First-principles data

We ran RPBE//rev-vdW-DF2 on MoCl4* dissociation to MoCl3* + Cl* at the (111) surface of molybdenum (remark: it probably has a faster way to split; the saddle is mainly another motion than the bond's breaking; further bonds break past the saddle) and found that its activation energy from the adsorbed reactant is 0.11 eV and its TS energy vs. gas-phase reactant is -3.69 eV. When the reaction Ru(cyclo[CCHCHCHCHCH])* → Ru* + cyclo[CCHCHCHCHCH]* on Ru/Si-terminated CsCl-type RuSi(110) is calculated with r2SCAN+rVV10//rev-vdW-DF2 (remark: the same calculation in rev-vdW-DF2 missed its lab check), the activation energy from the adsorbed reactant is 1.39 eV. When the reaction AlH2(EtCp)* → AlH(EtCp)* + H* on Al/Co-terminated CoAl(110) is calculated with rev-vdW-DF2 (remark: this method missed its lab check), the activation energy from the adsorbed reactant is 0.05 eV and the TS energy vs. gas-phase reactant is -3.90 eV. We ran rev-vdW-DF2 on Ir(cyclo[C(CHCH3)CHCHCHCH])(cod)* → Ir(cod)* + cyclo[C(CHCH3)CHCHCHCH]* on Ir(211) (cod: 1,5-cyclooctadiene) (remark: this method missed its lab check; the barrier may be far too high, as the path may not begin at the reactant's lowest pose) and found that its activation energy from the adsorbed reactant is 0.65 eV.